First-principles data

We ran r2SCAN meta-GGA on the Si<sub>Hf</sub>–Ta<sub>Hf</sub> center in monoclinic hafnium dioxide (P2<sub>1</sub>/c, No. 14) (net charge -1 e) and found that its Bader charge of O (one atom 4.7 Å from the defect's centre) is -1.35 e, its Bader charge of Hf (one atom 4.8 Å from the defect's centre) is 2.63 e, its Bader charge of Hf (one atom 5.0 Å from the defect's centre) is 2.63 e and its Bader charge of Hf (one atom 5.2 Å from the defect's centre) is 2.65 e.